r2SCAN+rVV10 gives ML GeS (structure type: SnS) (at -2% biaxial strain, in a form with the polar displacement turned along the zigzag axis, on the polar form's lattice) (remark: not checked against measurements; the gap closes away from the polar form, so it's sensitive to the k-mesh) a total energy with respect to the polar structure of 773.01 meV per 4-atom cell.
LDA gives SnS-type monolayer SnS (at -4% biaxial strain, in a form with no polar shift, on the polar form's lattice) (remark: not checked against measurements; it has no polar well) a total energy with respect to the polar structure of 0.00 meV per 4-atom cell.
r2SCAN+rVV10 predicts that ML GeSe (structure type: SnS) (at +4% strain along the armchair axis with the other axis held, in a form with no polar shift, on the polar form's lattice) (remark: not checked against measurements) has a total energy with respect to the polar structure of 779.17 meV per 4-atom cell.
r²SCAN gives ML SnSe (structure type: SnS) (at +4% strain along the zigzag axis with the other axis held, in a form with the polar displacement turned along the zigzag axis, on the polar form's lattice) (remark: not checked against measurements) a total energy with respect to the polar structure of 111.49 meV per 4-atom cell.